Computed values

Crystal	Symmetry	Theory	Result
UNiSi	#62	DFT-r2SCAN	n(U 6d) per atom summed over filled states 3.0; centroid of the occupied U 6d PDOS (EF = 0) -3.25 eV; n(U 5f) per atom summed over filled states 2.9; centroid of the occupied U 5f PDOS (EF = 0) -0.94 eV; n(Ni 3d) per atom summed over filled states 8.8; centroid of the occupied Ni 3d PDOS (EF = 0) -2.50 eV
Zr3CoP2	P21/m	DFT-r2SCAN	n(Zr 4d) per atom summed over filled states 3.2; centroid of the occupied Zr 4d PDOS (EF = 0) -2.45 eV; n(Co 3d) per atom summed over filled states 8.0; centroid of the occupied Co 3d PDOS (EF = 0) -2.10 eV; n(P 3p) per atom summed over filled states 3.7; centroid of the occupied P 3p PDOS (EF = 0) -4.45 eV